According to HSE06 on r²SCAN geometries, Hg-doped GaAs (F-43m, 6.25% of Ga sites substituted, 1.4×10²¹ cm⁻³) (neutral dopants in a periodic supercell, undoped r2SCAN lattice parameters, without SOC) (remark: not checked against measurements) has an impurity scattering potential for holes (rms matrix element times cell volume) at q = 0.78 Å⁻¹ and 0.29 eV from the valence band edge of 120 eV Å³. At the r²SCAN level, Si-doped GaSb (F-43m, 2.7×10²⁰ cm⁻³, 1.56% of Sb sites substituted) (non-SOC calculation, ordered array of charge-neutral dopants, undoped r2SCAN+rVV10 cell parameters) (remark: not checked against measurements) shows an impurity scattering potential for holes (rms matrix element times cell volume) at q = 0.45 Å⁻¹ and 0.22 eV from the valence band edge of 25 eV Å³.